Within r2SCAN ΔSCF, an O atom (neighbours Zn at 1.99 Å (which has 4 O), Zn at 1.99 Å (4 O), In at 2.16 Å (5 O), In at 2.17 Å (6 O)) in amorphous In-Zn mixed oxide with a molar In-to-Zn ratio of 1:1 (quenched, defect-free, sample ID 6) (remark: not checked against measurements; a learned potential made the glass) is found to have an O 1s core-level shift (CLS) from the mean O binding energy in the pristine film of -0.13 eV.
the reaction RuCl4* + AlCl2* → AlCl3* + RuCl3* on the Al/Ru-terminated RuAl(110) surface was studied in harmonic transition-state theory on optB88-vdW//rev-vdW-DF2 (remark: the same calculation in rev-vdW-DF2 missed its lab check on barriers; close to its periodic image, so may depend on the cell's size; the saddle is only one stage's, and another may be higher; DFT didn't follow the whole path), where its common logarithm of the rate constant of the forward reaction in s⁻¹ per site, at 200 °C and unit coverages equals 5.6, its common logarithm of the rate constant of the forward reaction in s⁻¹ per site, at 300 °C and unit coverages equals 7.0, its common logarithm of the rate constant of the forward reaction in s⁻¹ per site, at 400 °C and unit coverages equals 7.9 and its log10 of the site-normalized backward rate constant in s⁻¹ at unit coverages, 300 °C equals 9.2.
Within RPBE//r2SCAN+rVV10, the etch step (*O)3Si(OH) + HF(g) + H2O(g) → (*O)3SiF + H2O(g) + H2O(g) (HF replacing OH, with H2O as the proton's relay) on amorphous SiO2 carrying 2.1 O-bound trimethylsilyl groups and 2.1 OH on each square nanometer (Si site, reactant r(Si-O) = 1.60, 1.61, 1.62, 1.65 Å, rupture of the 1.62 Å bond, A_cell = 1.45 nm²) (remark: not checked against measurements; one patch of a glass that a learned potential made; one site of one small amorphous model) is found to have a co-adsorption energy of the two reactant molecules (negative if bound) of -0.55 eV, an overall reaction energy (isolated reactants to isolated products) of 0.00 eV, a rxn energy (sep. reactants → sep. products, best site found) of -0.35 eV, an energy change on forming the adsorbed products from the separated reactants of -0.26 eV and an E_des (both gaseous products together) of 0.26 eV.
Within r²SCAN, an O atom (bonded to 4 Ga at 1.87 to 2.18 Å) in amorphous In-Ga mixed oxide with a molar In-to-Ga ratio of 1:5 (quenched, defect-free, sample ID 8) (remark: such values missed their lab check; a learned potential made the glass) is found to have a ¹⁷O C_Q of -2.59 MHz and a quadrupolar asymmetry of 0.66.
[Co(C8H4O4)(H2O)5](aq) (octahedral, quartet, ligand bound by 1 carboxyl O; ligand, in any protonation state: phthalate) was studied in ωB97M-V/SMD//B3LYP-D4 with no outer waters, where its Co charge in Knizia's intrinsic atomic orbital scheme equals 1.42 e, its intrinsic atomic orbital charge on the phthalate ligand equals -1.62 e, its average net charge per water ligand from IAO population analysis equals 0.04 e, its intrinsic atomic orbital (IAO) charge of the most positive hydrogen equals 0.434 e and its spin density condensed to the cobalt atom equals 2.79.
Within ωB97M-V//ωB97X-D3(BJ), the gas-phase protolysis Co(EtCp)2 + CH3OH → Co(CH3O)(EtCp) + EtCpH (EtCpH: 1-ethylcyclopentadiene) (remark: this method missed its lab check on activation energies; part of the path wasn't followed, so the barrier may be higher) is found to have an activation enthalpy at 298 K relative to the separated reactants on the doublet surface of 94.2 kJ mol⁻¹.
C–O bond scission in CO* to give C* and O* on Mo(110) at a precoverage of 6.2 Br/nm² (1.12 nm² surface supercell) was studied in rev-vdW-DF2 (remark: this method missed its lab check on clean surfaces' barriers; the barrier may be too high, as the path starts above the reactants' lowest state; any barrier to entering the layer is left out), where its E_TS relative to the gas-phase reactant equals -0.85 eV.
One Ne atom in amorphous-phase TiSi2O6 (at one cell's bottleneck, in a ring of 3 Ti, 3 Si and 6 O atoms, centred 2.17 Å from the nearest atom of the undisturbed glass, closest contact Ne to O 2.45 Å) was studied in r2SCAN on r2SCAN+rVV10 geometries (remark: not checked against measurements; a learned potential made the glass), where its activation energy of permeability (peak of the lowest-barrier path across the glass, gas-phase reference) equals 0.55 eV and its E_TS − E_min for diffusion (TS: highest point of the easiest path through the glass, min: lowest-energy site) equals 0.62 eV.
Sc on Ti's site in TiSi in Pnma was studied in PBEsol on r2SCAN geometries (remark: not checked against measurements), where its solution energy of Sc relative to bulk Sc and bulk Ti equals 0.20 eV.
An O atom (neighbours Zn at 1.95 Å (which has 4 O), Zn at 1.97 Å (4 O), Zn at 1.97 Å (4 O), Zn at 2.05 Å (6 O); 3.33 Å from the defect) at interstitial H (charge -1; as H on metal; nearest metals Zn at 1.6 Å, Zn at 1.9 Å, In at 2.2 Å, Zn at 3.0 Å and Zn at 3.1 Å) in amorphous In-Zn mixed oxide with a molar In-to-Zn ratio of 1:3 was studied in LAK ΔSCF on r2SCAN geometries (remark: not checked against measurements; a learned potential made the glass; usually not the lowest form at this charge; without the cell's charged background, about 0.2 eV higher per unit of positive charge), where its O 1s core-level shift (CLS) from the mean O binding energy in the pristine film equals -0.44 eV.
The 48 In atoms in amorphous In-Zn mixed oxide with a molar In-to-Zn ratio of 2:1 (quenched, defect-free, sample ID 3) was studied in HSE06 on r2SCAN geometries (remark: such values missed their lab check, which had only other elements; a learned potential made the glass), where its site-averaged absolute value of C_Q for ¹¹⁵In (all In sites) equals 211 MHz, its mean absolute ¹¹⁵In quadrupolar coupling constant C_Q over the 23 sites coordinated by 5 O atoms equals 238 MHz and its mean absolute ¹¹⁵In quadrupolar coupling constant C_Q over the 24 sites coordinated by 6 O atoms equals 181 MHz.
Within HSE, an N atom (bonded to 1 O at 1.48 Å and 3 Ga at 1.95 to 1.99 Å; 0.0 Å from the defect's centre; 0.9 Å into the GaN from the interface at the N face (000-1) of GaN) at an N dangling bond (backed by three Ga) (charge +1; 0.9 Å into the GaN from the interface at the N face (000-1) of GaN) in a stack of HfO2 on (0001) GaN (remark: one small model of the interface; the defect has rebonded away from its first site) is found to have a q_IAO(N) in the ground state of -0.47 e.